Calculated properties

asymmetric 12.7° tilt grain boundary about [110], (-6 6 7)/(-7 7 5) in bcc Mo | DFT (r2SCAN) | excess volume per area: 0.15 Å | shortest Mo-Mo distance: 2.39 Å
gas-phase reaction ZrCp(NEtMe)3 → ZrCp(NEtMe)2 + NEtMe | r2SCAN-D4//PBE0-D3(BJ) (remark: not checked against measurements) | bond dissociation enthalpy at 298 K: 317.2 kJ/mol